wurtzite BeO, P on the O site; hybrid DFT (HSE06) (remark: the host's gap may be too narrow; not checked against measurements); (+2/+1) level relative to the valence band maximum: 2.85 eV; (+2/+1) level's depth below the conduction band minimum: 6.71 eV; (+1/0) level relative to the valence band maximum: 3.16 eV; donor ionization energy (+1/0): 6.41 eV; acceptor ionization energy (0/-1): 4.34 eV; (0/-1) level's depth below the conduction band minimum: 5.23 eV
B4 ZnO, Zn monovacancy, N↑ − N↓ equivalent to 3 μB at q = +1 and 2 μB at q = 0; DFT (r2SCAN) (remark: one charge would lose its carrier to a band; depends on the cell's size; this method missed its lab check); (+1/0) level relative to the valence band maximum: -0.18 eV; donor ionization energy (+1/0): 1.44 eV
HfO2 (space group Pca21), Ce on Hf's site; r2SCAN with HSE06 band edges (remark: less sure for a partly filled d or f shell; the host's gap may be too narrow; not checked against measurements); acceptor ionization energy (0/-1): 3.69 eV; (0/-1) level's depth below the conduction band minimum: 2.39 eV
diamond cubic Si, Al interstitial defect; G₀W₀@r2SCAN + r2SCAN relaxation energies (remark: a charge may not be stable; a lower state may be missing; not converged with the cell's size; not checked against measurements); (+2/+1) level relative to the valence band maximum: 0.35 eV; vs observed: Si (Fd-3m): defect level above the valence band 0.17 eV (for Al, interstitial Al, tetrahedral site, double donor (+/++), approximate, DLTS and EPR)
interstitial Sn atom in a-SiOₓ (x = 1.5), mean of per-cell minimum-energy sites; DD-PBE0 on r2SCAN geometries (remark: not checked against measurements; the glass is a bond-switching model); (+2/+1) level relative to the valence band maximum: 1.48 eV; (+1/0) level relative to the valence band maximum: 2.74 eV
Cl on S's site beside Cl on S's site in the same plane in free-standing monolayer 2H-WS2; r2SCAN+rVV10 + spin-orbit coupling (remark: such values missed their lab check); (+2/+1) level relative to the valence band maximum: -0.04 eV; (+2/+1) level's depth below the conduction band minimum: 1.75 eV; ε(+2/+1) − E_vac: -5.77 eV; (+1/0) level relative to the valence band maximum: 0.89 eV; donor ionization energy (+1/0): 0.82 eV; ε(+1/0) − E_vac: -4.83 eV
InGaZnO4 (space group No. 10), complex of interstitial O and interstitial O, chemically ordered cations, lowest-energy relaxed structure in each charge state; hybrid DFT (HSE06) (remark: the pair may not be bound; not checked against measurements); (0/-2) level relative to the valence band maximum: 2.51 eV; pressure coefficient of the (0/-2) transition level relative to the valence band maximum: -10 meV/GPa; pressure coefficient of EC − ε(0/-2): 33 meV/GPa
zincblende InP, Pt interstitial defect; r2SCAN+rVV10 with HSE06 band edges (remark: a lower state may be missing; spin-orbit coupling matters here, and is left out; less sure for a partly filled d or f shell); (+1/0) level relative to the valence band maximum: 0.46 eV; donor ionization energy (+1/0): 0.95 eV
alpha-quartz SiO2 (space group P3221), Hf on Si's site; r2SCAN with HSE06 band edges + a polaron self-interaction correction (remark: spin-orbit coupling matters here, and is left out; less sure for a partly filled d or f shell; the host's gap may be too narrow); (+1/0) level relative to the valence band maximum: 0.83 eV; donor ionization energy (+1/0): 6.96 eV
N dopant at the O site of amorphous In-Zn-O with cation ratio In:Zn = 1:5, site: O, original coordination: 4 Zn (1.95, 1.96, 1.96, 2.01 Å); hybrid DFT (HSE06) (remark: a learned potential made the glass; not checked against measurements, and a related check on crystals missed; one site in one model); (+1/-1) level relative to the valence band maximum: 1.36 eV
interstitial O in amorphous In-Zn oxide (In:Zn = 1:3), at a site where it rests at charge 0 as a peroxide ion, with O bonded to Zn at 1.94 Å, Zn at 2.08 Å, Zn at 2.15 Å, and O bonded to Zn at 1.99 Å, Zn at 2.14 Å, Zn at 2.29 Å; hybrid DFT (HSE06) (remark: a learned potential made the glass; not checked against measurements, and a related check on crystals missed; one site in one model; includes a lasting rearrangement of the glass); (0/-2) level relative to the valence band maximum: 1.55 eV
zinc-blende SiGe (space group F-43m), Mn on Si's site, an ordered alloy, net spin 4 μB at charge -1 and 5 μB at charge -2; DD-r2SCAN; (-1/-2) level relative to the valence band maximum: 0.72 eV; (-1/-2) level's depth below the conduction band minimum: 0.38 eV
N dopant at the O site of amorphous In-Ga-O with cation ratio In:Ga = 1:2, nearest neighbors of the original O atom: Ga (1.85 Å), In (2.12 Å), In (2.19 Å), Ga (2.21 Å); HSE06 (relaxed in HSE06) (remark: a learned potential made the glass; not checked against measurements, and a related check on crystals missed; one site in one model); (+1/-1) level relative to the valence band maximum: 1.48 eV
4H-SiC, Co interstitial defect, lowest-energy configuration for each charge state; hybrid DFT (HSE06) (remark: not checked against measurements); (+1/-1) level relative to the valence band maximum: 2.01 eV; pressure coefficient of the (+1/-1) transition level relative to the valence band maximum: -1 meV/GPa; pressure coefficient of EC − ε(+1/-1): 3 meV/GPa
Zn_i in amorphous MgAl2O4, mean of per-cell minimum-energy sites; r2SCAN+rVV10 on r2SCAN geometries (remark: not checked against measurements; a learned potential made the glass); (+2/0) level relative to the valence band maximum: 2.86 eV
cassiterite (SnO2), Pt interstitial defect; HSE06 + a hydrogenic model with r2SCAN's band mass (remark: a lower state may be missing; spin-orbit coupling matters here, and is left out; less sure for a partly filled d or f shell; the host's gap may be too narrow; this method missed its lab check); (+2/+1) level relative to the valence band maximum: 2.76 eV; (+2/+1) level's depth below the conduction band minimum: 0.10 eV; (+1/0) level relative to the valence band maximum: 2.84 eV; donor ionization energy (+1/0): 0.03 eV